DFT results

Formula, Symmetry, Method, Formation energy referenced to the P4/mmm phases of MnNiAl2 and CoNiAl2 [meV atom⁻¹]
MnCoNi2Al4, "P4/mmm, tetragonal", MACE-MPA-0 (machine-learned potential), 22.75